{"compound": "methylated amorphous SiO2 (a model of SiOCH), with 2.8 Si-CH3 and 1.4 OH per nm²", "system": "reaction O-H* + AlCl3 → O-AlCl2* + HCl, 1.45 nm² cell", "method": "optB88-vdW//r2SCAN+rVV10", "remark": "r2SCAN+rVV10 missed its lab check on barriers; a lower path may exist; one patch of a glass that a learned potential made; the slab may have a lower form", "activation barrier (from the adsorbed state) [eV]": 0.69, "transition-state energy (relative to the separated reactants) [eV]": -0.73}
{"compound": "Si(100)-(2×1) passivated with one Cl per dimer atom (two per dimer)", "system": "etch step H(g) → H (on its neighbour Si), with the surface's Si-Si parted (the first reaction of H• near the Si-Si back bond of (*Si)2(*SiCl)SiCl), 1.18 nm² cell", "method": "rev-vdW-DF2//r2SCAN+rVV10", "remark": "r2SCAN+rVV10 missed its lab check on barriers; a lower path may exist; another bond may react more easily; semilocal DFT tends to lower or remove radicals' barriers; the saddle may be that of another motion", "activation barrier (from the adsorbed state) [eV]": 0.02, "transition-state energy (relative to the separated reactants) [eV]": -0.04, "reverse barrier [eV]": 1.06, "overall barrier (largest rise from any state to a later one) [eV]": 0.02}